Q: What does HSE06@PBE give for Al3As5Ga3Sb (space group Cm) (under biaxial strain of +2% in the (001) plane, other dimensions fixed)?
A: The calculated VBM–CBM gap is 1.1 eV.

Task: estimate the r²SCAN+D3(BJ) result for Al3Ga5Se8 (space group P3m1) ((0001) in-plane biaxial strain of +2%).
Answer: calculated VBM–CBM gap 1.2 eV

Q: What does LDA (VWN) give for Te4TiW (space group P-6m2)?
A: The calculated VBM–CBM gap is 0.0 eV.

Task: estimate the PBE result for Ge2Ni3SiTi3 (space group P-6).
Answer: calculated VBM–CBM gap 0.0 eV

Task: estimate the HSE06@PBE result for InGa5P6 (space group Cm) (+2.4% shear strain between [100] and [001]).
Answer: calculated VBM–CBM gap 1.8 eV

Q: What does GW (G0W0 from PBE) give for wurtzite GaN (space group P63mc) (-1% uniaxial strain along [0001])?
A: The calculated VBM–CBM gap is 3.2 eV.
As measured, unstrained GaN (hexagonal, P63mc) has a band gap of 3.5 eV (0 K).

Task: estimate the PBE+D3(BJ) result for InGa2As3 (space group I-4m2) (+2.4% biaxial strain in the (001) plane, other dimensions held).
Answer: calculated VBM–CBM gap 0.0 eV

Q: What does PBEsol give for HgMg5SSe3Te2 (space group Cm) ((100) in-plane biaxial strain of -2.4%)?
A: The calculated VBM–CBM gap is 1.2 eV.

Task: estimate the WC result for ReMoO5 (space group Cc) (-1% biaxial strain in the (100) plane).
Answer: calculated VBM–CBM gap 0.0 eV

Task: estimate the PBE+D3(BJ) result for MoReS2Se2 (space group Pm) ((001) in-plane biaxial strain of +2.4%).
Answer: calculated VBM–CBM gap 0.0 eV

Task: estimate the LAK result for ReS4W (space group P2_1/m) (3 GPa).
Answer: calculated VBM–CBM gap 0.0 eV

Task: estimate the PBE result for LuO3Y (space group P6_3/mmc).
Answer: calculated VBM–CBM gap 3.0 eV

Q: What does PBEsol give for SrPtZnGa (space group R3m)?
A: The calculated VBM–CBM gap is 0.0 eV.

Q: What does HSE06@PBE give for CsHf2LaO6 (space group P4/mmm)?
A: The calculated VBM–CBM gap is 5.0 eV.

Task: estimate the PBEsol result for BaCoCuO5Y (space group P4mm).
Answer: calculated VBM–CBM gap 0.0 eV

Q: What does PBE give for zincblende hafnium carbide?
A: The calculated VBM–CBM gap is 0.2 eV.